* KNi2In9 (P6/mmm, hexagonal): DFT (r2SCAN) colour CIELAB (L*) 85, colour CIELAB (a*) 2, colour CIELAB (b*) 0.00, colour CIELAB (C*) 2
* Ti4C3 (C2/m, monoclinic): DFT (r2SCAN) colour CIELAB (L*) 72, colour CIELAB (a*) 0.00, colour CIELAB (b*) 1, colour CIELAB (C*) 1
* PuMnGe (P6_3/mmc, hexagonal): DFT (r2SCAN) colour CIELAB (L*) 76, colour CIELAB (a*) 0.00, colour CIELAB (b*) 0.00, colour CIELAB (C*) 0.00
* NbNiRhIr (Pmmm, orthorhombic): DFT (r2SCAN) colour CIELAB (L*) 84, colour CIELAB (a*) -1, colour CIELAB (b*) 1, colour CIELAB (C*) 1
* Hf3Ni2Cu4 (P-62m, hexagonal): DFT (r2SCAN) colour CIELAB (L*) 75, colour CIELAB (a*) 2, colour CIELAB (b*) -3, colour CIELAB (C*) 4
* La6P2Se3S (C2/m): r2SCAN+rVV10 colour CIELAB (L*) 45, colour CIELAB (a*) -9, colour CIELAB (b*) -18, colour CIELAB (C*) 20
* Y2PS (P4/mmm): DFT (r2SCAN) colour CIELAB (L*) 46, colour CIELAB (a*) -7, colour CIELAB (b*) -12, colour CIELAB (C*) 14
* Mg2Ir5ZnB2 (P4/mbm, tetragonal): DFT (r2SCAN) colour CIELAB (L*) 71, colour CIELAB (a*) 7, colour CIELAB (b*) -3, colour CIELAB (C*) 7
* CaSc (P4/nmm, tetragonal): DFT (r2SCAN) colour CIELAB (L*) 85, colour CIELAB (a*) -5, colour CIELAB (b*) 19, colour CIELAB (C*) 20
* SrAg5Ge2 (Immm, orthorhombic): DFT (r2SCAN) colour CIELAB (L*) 78, colour CIELAB (a*) 2, colour CIELAB (b*) 10, colour CIELAB (C*) 11
* GaCr2Se4 (Fd-3m, cubic): DFT (r2SCAN) colour CIELAB (L*) 62, colour CIELAB (a*) -5, colour CIELAB (b*) 4, colour CIELAB (C*) 7
* chromium phosphide (P-6m2, hexagonal): DFT (r2SCAN) colour CIELAB (L*) 77, colour CIELAB (a*) -4, colour CIELAB (b*) 3, colour CIELAB (C*) 5